First-principles data

CuAu-ordered Ga₂AsP / r2SCAN / electronic permittivity: 10.3 / ionic permittivity: 2.01 / refractive index: 3.21 / birefringence: 0.000 / reflectance below the gap: 0.276 / electronic polarisability: 15.5 Å³ per formula unit
rhombohedral Li₃SrMnN₃ (R3̄, #148) / r2SCAN / isochoric specific heat at 298 K: 0.722 J/(g K)
monoclinic AgMgNiF₆ (C2/c, #15) / r²SCAN+U / rms displacement along one axis at 0 K (Ag): 0.038 Å / rms displacement along one axis at 0 K (Mg): 0.052 Å / rms displacement along one axis at 0 K (Ni): 0.042 Å / rms displacement along one axis at 0 K (F): 0.063 Å
orthorhombic Ag₃SbS₄ (Pmn2₁, #31), holes / HSE06 with spin–orbit coupling / Seebeck coefficient at 300 K (doping 1e+18 per cm³): 494 μV/K / Seebeck coefficient at 300 K (doping 1e+19 per cm³): 301 μV/K / Seebeck coefficient at 300 K (doping 1e+20 per cm³): 148 μV/K / Seebeck coefficient at 300 K (doping 1e+21 per cm³): 72 μV/K
tetragonal BaCe₂MnS₅ (I4/mcm, #140) / r2SCAN (remark: without LO-TO splitting) / highest zone-center phonon frequency: 378 cm-1
Ba4Mn3ScO12 (R-3m) / r²SCAN+U / rms displacement along one axis at 298 K (Ba): 0.083 Å / rms displacement along one axis at 298 K (Mn): 0.063 Å / rms displacement along one axis at 298 K (Sc): 0.071 Å / rms displacement along one axis at 298 K (O): 0.085 Å
hexagonal TeO₃ (P6₃22, #182) / r2SCAN (remark: signs depend on the cell's orientation) / piezoelectric strain coefficient (d14): 7.0 pC/N
BaGaSbO5 (C2/c) / r2SCAN (remark: has imaginary modes) / most imaginary phonon frequency: -34 cm-1 / highest phonon frequency: 815 cm-1 / highest longitudinal phonon frequency at gamma: 815 cm-1
tetragonal Sr₂ZnN₂ (I4/mmm, #139) / r2SCAN / static dielectric constant: 15
sodalite-type Sr₄Al₆O₁₂(SO₄) (I4̄3m, #217), holes / r²SCAN with spin–orbit coupling / Seebeck coefficient at 600 K (doping 1e+18 per cm³): 671 μV/K / Seebeck coefficient at 600 K (doping 1e+19 per cm³): 473 μV/K / Seebeck coefficient at 600 K (doping 1e+20 per cm³): 278 μV/K / Seebeck coefficient at 600 K (doping 1e+21 per cm³): 102 μV/K
orthorhombic Hg₂CdSeS₂ (Cmc2₁, #36) / r²SCAN with spin–orbit coupling (remark: The undoped crystal's own electrons and holes change the coefficient by 10 μV/K or more up to 10¹⁹ per cm³ at 600 K and up to 10²⁰ at 900 K, and the second set's often at heavier doping and lower temperature too. Those values, of which some even have their sign reversed, hang on the gap, and on giving electrons and holes the same relaxation time. r2SCAN usually makes a gap too narrow. HSE06 gives these bands a gap of 0.79 eV) / undoped Seebeck coefficient (300 K): -399 μV/K / undoped Seebeck coefficient (600 K): -195 μV/K / undoped Seebeck coefficient (900 K): -137 μV/K
rhombohedral MgCd₄Se₅ (R3m, #160), holes / r²SCAN with spin–orbit coupling / highest power factor over relaxation time (300 K): 4.1 ×10¹⁰ W/(m K² s) / highest power factor over relaxation time (600 K): 14 ×10¹⁰ W/(m K² s) / highest power factor over relaxation time (900 K): 29 ×10¹⁰ W/(m K² s)